According to r2SCAN meta-GGA, O vacancy with added N near the amorphous Al2O3/amorphous InGa3Zn2O8 interface (within non-crystalline InGa3Zn2O8, 4.9 Å from interface no. 1) (remark: one site in one model; the glass itself may hold the carrier; includes a wider rearrangement of the stack; the same calculation in HSE06 missed its lab check) has a +2/+1 CTL referenced to the VBM of amorphous InGa3Zn2O8 of 0.96 eV. According to HSE06 hybrid DFT, an O vacancy with added H near the interface of amorphous HfO2 on amorphous InGa3Zn2O8 (0.7 Å into the amorphous InGa3Zn2O8 from interface 1) (remark: one site in one model; one charge is only metastable; the passivant doesn't stay bonded at the defect; its depth differs with its charge; this method missed its lab check) has a +3/+2 CTL referenced to the VBM of amorphous InGa3Zn2O8 of 4.38 eV and a +3/+1 CTL referenced to the VBM of amorphous InGa3Zn2O8 of 3.13 eV.